Simulation summary

According to r²SCAN, ZnRu4V2Si (P4/nmm, no. 129) ((100) biaxial strain, ε = +1.5%) has a calculated energy band gap of 0.00 eV.
According to SOGGA, Zn3CuPt4 (I4/mmm, no. 139) has an electronic DOS in a window of about ±0.2 eV centered on the Fermi energy of 0.279 states/eV per atom.
At the GGA-PBE level, PdCo2Nb8Sb4 (I-42m, no. 121) shows a maximum atom-resolved spin moment of 0.000 μ_B.
According to r²SCAN, InAl2P3 (C2/m) (remark: doubtful) has a direction-averaged hole mass m_h (harmonic mean) of 0.361 mₑ.
At the MS2 level, RhMnHfGe (F-43m, no. 216) shows a direction-averaged hole mass m_h (harmonic mean) of 0.313 mₑ.
According to MS-PBEl, Pt2Sc3Mg (P4/mmm, no. 123) has an electronic DOS in a window of about ±0.2 eV centered on the Fermi energy of 0.587 states/eV per atom.
According to DFT-LDA, β-uranium disilicide (P6/mmm, no. 191) ((10-10) biaxial strain, ε = +3%) has a calculated energy band gap of 0.00 eV.
At the MACE-MPA-0 (machine-learned potential) level, CaTa2O6 (P4/mmm) shows a ΔH_f of -3.15 eV atom⁻¹.
In the lab, TiO2 (anatase, I41/amd) shows a hole mass of 0.8 m_e (298 K). At the MVS level, pyrite-type TiO2 (Pa-3) shows a direction-averaged hole mass m_h (harmonic mean) of 0.794 mₑ and a median optical transition energy E_med of 4.565 eV.
At the HSE level, Rb2K2CdBi2 (R-3m) shows a calculated energy band gap of 0.82 eV.
At the GGA-PBEsol level, SnGe3O8 (C2/m) (+2% uniaxial strain along [100], other dimensions held) shows a calculated energy band gap of 1.03 eV.
At the LAK level, ScCs2I5 (P4/mmm, no. 123) (uniaxial [001] strain of -1.5%) shows a volume per atom of 50.4 Å^3/atom.
At the r²SCAN+rVV10 level, HgPbS (P3m1) (remark: doubtful: two programs disagree under rev-vdW-DF2) shows a lattice parameter c of 5.544 Å.
At the SevenNet-0 (machine-learned potential) level, Ga6P2BiSb3 (P3m1) shows a ΔH_f of -0.15 eV atom⁻¹.
At the MS-B86bl level, Pt3CuCo4 (Cm, no. 8) shows a net magnetic moment μ of 1.10 μ_B/atom.
According to GGA-PBEsol, FeZn2Al6 (P-62m) has a volume per atom of 14.7 Å^3/atom.
According to HSE, C24H10F24N10Ir2 (P-1, no. 2) (remark: doubtful) has an electron effective mass m* of 4.55 mₑ.
According to GGA-PBEsol, Fe2SrBa3Se9 (P3m1, no. 156) (at p = 6 GPa) (remark: not the ground state) has an electronic DOS in a window of about ±0.4 eV centered on the Fermi energy of 0.760 states/eV per atom, a DOS spin polarization near E_F of -11.41 % and a maximum atom-resolved spin moment of 1.945 μ_B.
According to HSE, CaCoGe (P4/nmm) (at 3 GPa) has a calculated energy band gap of 0.00 eV.
At the GGA-PBEsol level, Ni2CuIn4 (R-3m) (on the lattice of Ni2AuIn4) shows an electronic DOS in a window of about ±0.2 eV centered on the Fermi energy of 0.512 states/eV per atom, a polycrystalline shear modulus in the Voigt-Reuss-Hill approximation of 22.57 GPa, a modulus of elasticity (Hill average) of 61.12 GPa, a stiffness matrix element C11 of 93.80 GPa, a stiffness matrix element C12 of 61.42 GPa and a stiffness matrix element C13 of 57.03 GPa.
At the GFN1-xTB (tight binding) level, Pt7Hf (Fm-3m, no. 225) shows a volume per atom of 18.3 Å^3/atom.
At the r²SCAN level, Ga6InAs7 (R3m, no. 160) shows a volume per atom of 23.5 Å^3/atom.
According to r²SCAN, Se7O6F30 (R-3, no. 148) has an average electronic part of the relative permittivity of 2.387, a mean long-wavelength refractive index of 1.545 and a refractive index difference n_e − n_o of 0.015.
At the SevenNet-l3i5 (machine-learned potential) level, Lu2O2Se (P-3m1) shows a volume per atom of 16.3 Å^3/atom.
At the r²SCAN level, Sn4Rh (P3_121, no. 152) (at p = 1 GPa) shows an electronic DOS in a window of about ±0.4 eV centered on the Fermi energy of 0.282 states/eV per atom.
According to PBEsol+SOC, MnH2 (I4/mmm) (at 10 GPa) (remark: not the ground state) has a net magnetic moment μ of 0.00 μ_B/atom.
According to OFR2, calcium iridate (CaIrO3) (P6_322, no. 182) has an electronic DOS in a window of about ±0.2 eV centered on the Fermi energy of 0.563 states/eV per atom.
At the HSE level, Ga2B5As2Sb5 (R3m, no. 160) shows a calculated energy band gap of 0.00 eV.
At the vdW-DF3-opt1 level, CaZn2O3 (Pmmn) (remark: doubtful) shows a direction-averaged hole mass m_h (harmonic mean) of 1.298 mₑ.
According to r²SCAN, LiLa2NbO6 (P21/c) has an electron effective mass m* of 2.13 mₑ.
According to HSE06+D3, Bi2Sb4SeTe8 (P3m1) (+2.25% shear strain between [1-100] and [11-20]) has a mean distance to the closest neighbouring atom of 2.991 Å, a minimum first-shell distance around Bi of 3.021 Å and a largest Bi–ligand distance in the first coordination shell of 3.222 Å.
According to GGA-PBEsol, Fe6Co2MnNi (P4mm) (P4mm order with 14% unlike pairs) has a net magnetic moment μ of 2.01 μ_B/atom.